First-principles data

When PbZn₂HgS₄ (I4̄2m) is calculated with r2SCAN0, the calculated VBM–CBM gap is 3.05 eV.
We ran r2SCAN on LiNbOsPb (F4̄3m) and found that its orientationally averaged effective hole mass (harmonic average) is 0.476 m0.
When Ge3Si6C (Cm) is calculated with HSE06, the formation energy from the elements is 0.21 eV per atom.
We ran PBEsol on CaCdNH (P63mc) and found that its formation energy from the elements is -0.40 eV per atom.
We ran r2SCAN on Mo₄Cu₃Pt (Cmm2) (in the Mo₄Ir₃Pt lattice) and found that its calculated VBM–CBM gap is 0.00 eV.
When C₂N₂ (Pbca) (at 4 GPa) is calculated with vdW-DF3-opt1, the cell volume per atom is 12.3 Å3/atom.
When CdBe₃S₃Se (Pmm2) is calculated with PBEsol, the effective mass of electrons is 0.38 m0.
We ran optB86b-vdW on Sn₃O₄ (P2₁/c) (ε_biax = +3.6% in the (100) plane) and found that its energy relative to the unstrained structure is 17.83 meV/atom and its average in-plane stress (tensile positive) is 4.674 GPa.
When KMg4Sb3 (R-3m) is calculated with PET-MAD-S 1.6+D3(BJ) (machine-learned potential), the isotropic shear modulus μ (Hill approximation) is 21.59 GPa, the VRH-averaged elastic modulus E is 52.89 GPa, the elastic stiffness coefficient c11 is 67.46 GPa, the elastic stiffness coefficient c12 is 25.68 GPa, the elastic stiffness coefficient c13 is 14.48 GPa and the elastic stiffness coefficient c33 is 50.25 GPa.
We ran HSE06 on Ba2La2O2Se2S (C2/m) and found that its formation energy from the elements is -2.71 eV per atom.
We ran PET-OMat-S (machine-learned potential) on Ba₂IrZnO₆ (Fm3̄m) (ε_biax = +2% in the (001) plane) (remark: not the ground state; without LO-TO splitting) and found that its highest phonon wavenumber at q = 0 (without LO–TO splitting) is 696 1/cm.
When Au₅Ag (P6̄2m) (+0.75% shear deformation between [0001] and [112̄0]) is calculated with EAM (force field), the energy relative to the unstrained structure is 0.070 meV/atom and the stress in shear is 0.176 GPa.
We ran HSE06+BSE on MgAl₂HfO₆ (R3) and found that its ground-state direct-exciton binding energy is 0.816 eV, its energy of the first bright exciton is 6.192 eV and its refractive index at 589 nm including excitonic effects is 1.972.
When TiCu₃ (Pm3̄m) (in the TiPd₃ lattice) is calculated with LDA, the magnetic moment is 0.22 μB/atom.
We ran PBEsol on BaGa₂Se₄ (Cccm) and found that its cell volume per atom is 28.1 Å3/atom.
When Ba₂PdSe (R3̄m) is calculated with MACE-MPA-0 (machine-learned potential), the elastic stiffness coefficient c44 is 18.06 GPa, the VRH Poisson's ratio is 0.281, the longitudinal wave speed cL in a polycrystal is 3.214 km s⁻¹, the transverse acoustic velocity vT in polycrystalline form is 1.775 km s⁻¹ and the θD from elastic constants is 177.7 K.